First-principles data

Cu5BaSe4 (No. 82), element: Cu, temperature: 600, vacancies: 0; PET-MAD corrected by r2SCAN, by classical dynamics; log₁₀ D*_Cu (600 K, perfect crystal, value or upper limit) -5.71 log₁₀ of cm²/s; E_a for Cu diffusion (perfect lattice, DFT-corrected MLIP-MD) 0.32 eV